Calculated properties

orthorhombic Ba₂Ag₂SO₃ (Fmmm, No. 69) was studied in HSE06, where its V/N equals 19.3 Å³/atom.
Mg2SSe (P-4m2) was studied in PET-OMAD-S (machine-learned potential), where its V/N equals 24.6 Å³/atom.